## Q³ α-cristobalite SiO<sub>2</sub>(101) surface (4.9 SiOH nm⁻²), band of the Mo-O stretch of O bonded to Mo (one mode per cell) at the reacting site before the step O-MoOCl3* + H2S → O-MoOCl2(SH)* + HCl (earlier: MoOCl4 binds at O-H and loses Cl as HCl), 1.6 nm² cell
rev-vdW-DF2 results
⟨d⟩ of the stretching bonds: 1.666 Å

## Si(001)-(2×1):H surface (termination intact outside the sites involved), band of the Si-C stretch of CH3 bonded to Si (one mode per cell) at the reacting site after the step SiH3CH3(g) → SiH3* + CH3* (at the two atoms of one dimer (bare Si and bare Si)), 2.4 nm² cell
GGA-PBEsol results
remark: the product may have lower forms
⟨d⟩ of the stretching bonds: 1.898 Å

## amorphous InGaZnO4 with 6.9 OH per nm², band of the Ga-O stretch of OH bonded to Ga (one mode per cell) at the reacting site before the step O-H* + O-SiMe2(NMe2)* → (O)2SiMe2* + HNMe2 (earlier: SiMe2(NMe2)2 binds at O-H and loses NMe2 as HNMe2), 1.2 nm² cell
GGA-PBEsol results
remark: one small patch, and a learned potential made the glass
⟨d⟩ of the stretching bonds: 1.831 Å

## β-Si<sub>3</sub>N<sub>4</sub>(0001) with 6.0 NH<sub>2</sub>/nm² and 6.0 NH/nm², band of the symmetric N-H stretch of NH2 bonded to Hf (3 modes per cell) at the reacting site after the step N-HfCl(NH2)2* + NH3 → N-Hf(NH2)3* + HCl (earlier: HfCl4 binds at N-H and loses Cl as HCl, then NH3 replaces the grafted group's Cl with NH2, releasing HCl (twice)), 1.5 nm² cell
rev-vdW-DF2 results
remark: the product may have lower forms
⟨d⟩ of the stretching bonds: 1.023 Å